Simulation summary

BaCdO2 (P4/nmm) was studied in mBJ, where its median energy of optical excitations equals 8.119 eV.
AgNCO (R3m) was studied in PBEsol, where its volume equals 14.8 Å3/atom.
Within HSEsol, Ag6Si (R-3m) is found to have a computed band gap E$_g$ of 0.00 eV.
IrCuC4 (Cmmm) was studied in N12, where its electronic density of states near the Fermi level (within about 0.2 eV) equals 0.498 states/eV per atom.
Within r2SCAN, Ni2In (Cmcm) is found to have an electronic density of states near the Fermi level (within about 0.2 eV) of 0.688 states/eV per atom.
Within r2SCAN, Cu$_4$Cr (I4/m) is found to have a formation energy from the elements of 0.12 eV/atom.
Bi$_6$Sc$_3$Y$_5$As$_2$ (R$\bar{3}$m) was studied in HSE06 (remark: doubtful: it includes the strain energy of another functional's geometry), where its formation energy from the elements equals -1.12 eV/atom.
Within GFN1-xTB (tight binding), RuCoNi2Si8 (R-3m) (at 9 GPa) is found to have a volume of 14.0 Å3/atom.
Within PBEsol, 211 MAX phase AlNb$_2$C (+1.2% uniaxial deformation along [11$\bar{2}$0]) is found to have a volume of 14.4 Å3/atom.
vacancy-ordered double perovskite Rb2SnCl6 (Fm-3m) was studied in BLYP, where its ν (Hill average) equals 0.294, its longitudinal wave velocity of the polycrystalline aggregate equals 2.251 km s⁻¹, its polycrystalline shear wave velocity equals 1.216 km s⁻¹ and its elastic Debye temperature θ$_D$ equals 125.1 K.
SnGeSe$_2$ (Imma) was studied in TPSSh (remark: doubtful: it includes the strain energy of another functional's geometry), where its energy relative to the R$\bar{3}$m ordering equals 5.387 meV atom⁻¹.
Sn$_3$CdSe$_2$Te$_2$ (R3m) was studied in mBEEF (remark: doubtful: the gap is so narrow that the bands may be crossed or inverted), where its computed lowest direct band-gap energy E$_{dir}$ equals 0.271 eV.
Hf$_2$NaCl$_6$ (P$\bar{3}$1m) was studied in PBEsol, where its formation energy from the elements equals -1.59 eV/atom.
Within r2SCAN+D3(BJ), ZnCdSe$_2$ (Amm2) is found to have an electronic density of states near the Fermi level (within about 0.2 eV) of 0.086 states/eV per atom.
CoTiGeSi (Pmn2$_1$) was studied in PBEsol, where its formation energy from the elements equals -0.48 eV/atom.
Within v2-sregTM, Pd8Cu3 (C2/m) is found to have a computed band gap E$_g$ of 0.00 eV.
BaAg2SiSe4 (I-42m) was studied in r2SCAN, where its formation energy from the elements equals -0.93 eV/atom.
Te2I (C2/m) was studied in rev-vdW-DF2, where its frequency of the lowest Γ-point optical mode (negative values denote imaginary frequencies) equals 29.12 cm^-1.
W$_3$TaS$_3$Se$_5$ (P3m1) was studied in rev-vdW-DF2, where its formation energy from the elements equals -0.74 eV/atom.
Within PBEsol, TaCrMg$_2$N$_4$ (P2/m) (+1.5% uniaxial deformation along [100]) is found to have a largest on-site spin moment of 2.437 μ_B, a strain energy of 2.683 meV atom⁻¹ and a uniaxial stress (tension positive) of 5.973 GPa.
Within MACE-MPA-0 (machine-learned potential), Pb$_2$CaTe$_3$ (Immm) is found to have a G$_H$ of 21.52 GPa, an E$_{VRH}$ of 54.05 GPa, a ν (Hill average) of 0.256, a longitudinal wave velocity of the polycrystalline aggregate of 3.137 km s⁻¹, a polycrystalline shear wave velocity of 1.798 km s⁻¹ and an elastic Debye temperature θ$_D$ of 182.1 K.
Within rSCAN, Ga2Al3P5 (Cm) (+1.5% uniaxial strain along [100]) is found to have a strain energy of 2.202 meV atom⁻¹ and a uniaxial stress (tension positive) of 2.355 GPa.
Within SCAN+rVV10, Zn$_3$SiS$_2$F$_6$ (P$\bar{3}$m1) is found to have a formation energy from the elements of -2.14 eV/atom.
Within HISS, LiVIrAl (F-43m) (on the lattice of LiTaIrAl) is found to have a computed lowest direct band-gap energy E$_{dir}$ of 1.222 eV.